{"compound": "hydroxylated monoclinic HfO2 (-111) with terminal and bridging OH densities of 2.3 and 2.3 nm⁻², after substitution of F for OH at 4.6 nm⁻²", "system": "one impact of a neutral 50 eV Ar atom, 0° incidence (along the normal), aimed 0.1 Å from the top Hf atom, passing an F 0.6 Å above the top at 1.88 Å and an Hf 0.4 Å below the top at 0.10 Å, slab temperature 0 K", "method": "r²SCAN molecular dynamics", "remark": "the pseudopotentials make the closest collision's repulsion too high; one trajectory, not a mean", "maximum E_recoil over all F atoms of the slab [eV]": 0.66}